Simulation summary

Mg$_4$SnSiO$_8$ in P3m1, +2% uniaxial strain along [1-100] by PET-OMAD-S (machine-learned potential) => elastic strain energy 0.644 meV per atom, applied uniaxial stress (σ > 0 for tension) 0.555 GPa
Sc$_4$Pd$_4$SnPb in P4/mbm by DFT-PBEsol => density of states within about 0.4 eV of the Fermi energy 0.514 states/eV per atom, E − E(P4/m ordering) 1.834 meV per atom
UPdCu$_4$ in F$\bar{4}$3m by r2SCAN0 => cell volume per atom 13.9 Å3/atom
C$_4$H$_6$N$_2$S$_4$ in P$\bar{1}$, at 1 GPa by LC-ωPBE => calculated direct gap E$_g$,dir 6.865 eV
CdFe$_2$O$_4$ in Imma by DFT-PBEsol => θ$_D$ from the mean sound velocity 440.1 K
Ta$_5$VSi$_4$ in P4/m by optPBE-vdW => calculated band-gap energy 0.00 eV
MnSn6 in Cmcm, at 4 GPa by SCAN+rVV10 => magnetic moment 0.51 Bohr magnetons per atom
Ca$_3$Fe$_2$O$_5$I$_2$ in I4/mmm by DFT-r2SCAN => D$_{calc}$ 4.419 g/cm3, mean nearest-neighbor separation 2.302 angstrom, lattice parameter a 3.908 angstrom, unit cell dimension c 27.84 angstrom, mean bond length between the I site and its 14 nearest neighbours 3.648 angstrom
NiCuAl$_2$ in P4/mmm by DFT (LDA) => density of states within about 0.2 eV of the Fermi energy 0.226 states/eV per atom, mean magnitude of the group velocity on the Fermi surface 9.189 10⁵ m/s
ScRhCoGe in F$\bar{4}$3m, at 15 GPa by DFT-PBEsol => magnetic moment 0.22 Bohr magnetons per atom
MnNi$_2$As in P4/mmm, -0.8% biaxial strain in the (001) plane by DFT-PBEsol => cell volume per atom 11.5 Å3/atom
MnFe$_3$Pd$_3$Ni in Pmm2 by DFT-r2SCAN => density of states within about 0.2 eV of the Fermi energy 0.554 states/eV per atom, spin polarization near the Fermi level -54.35 %, max. atomic spin moment m$_s$ 3.790 Bohr magnetons
FePd$_2$Co$_2$Pt$_4$ in Cm by BEEF-vdW => magnetic moment 0.97 Bohr magnetons per atom
ScBiO$_4$ in Cmmm, at 4 GPa by LMBJ => effective mass of electrons 0.37 m0
FePt2Zn in P4/mmm, +2.4% biaxial strain in the (001) plane by DFT-PBEsol => lattice parameter a 2.835 angstrom, unit cell dimension c 6.944 angstrom, D$_{calc}$ 15.21 g/cm3, mean nearest-neighbor separation 2.646 angstrom, shortest bond length from Zn to its first coordination sphere 2.664 angstrom, first-shell Zn bond distance (max.) 2.835 angstrom
Ca5MnSe6 in C2/m by DFT-PBEsol => magnetic moment 0.42 Bohr magnetons per atom